First-principles data

K4AgAuP2 (C2/m), neutral K vacancy, 32-atom cell, from the pure elements by HSE06 (remark: doubtful: it includes the strain energy of another functional's geometry) → defect formation energy 1.51 eV
Sc5As4Se (Immm), neutral Sc vacancy (site 1 of 3), 30-atom cell by r²SCAN → density of states N(E) averaged over approximately EF ± 0.4 eV 0.129 states/eV per atom
(10-10)-oriented Fe3As surface (P6_3/mmc, #194), 13.0 Å film by PBEsol+SOC → density of states N(E) averaged over approximately EF ± 0.2 eV 0.880 states/eV per atom, highest spin moment of any atom 2.488 Bohr magnetons, max. abs. orbital moment on a single atom 0.062 Bohr magnetons
B2 RuAl (Pm-3m) by v2-sregTM (remark: doubtful) → density of states N(E) averaged over approximately EF ± 0.4 eV 0.709 states/eV per atom